Computed values

low-density amorphous structure of InGaZnO4 at 5.24 grams per cubic centimetre, O atom (neighbours Ga at 1.90 Å (which has 4 O), Ga at 1.93 Å (5 O), In at 2.06 Å (4 O); 2.32 Å from the defect) at an O vacancy (charge +2; the missing O was bonded to 1 In, 1 Ga and 1 Zn; nearest metals Ga at 2.1 Å, In at 2.4 Å, Zn at 2.4 Å, Zn at 2.8 Å and In at 3.2 Å) by r²SCAN (remark: such values missed their lab check; a learned potential made the glass) => C_Q (e²qQ/h) of ¹⁷O 6.27 MHz, electric field gradient asymmetry parameter 0.05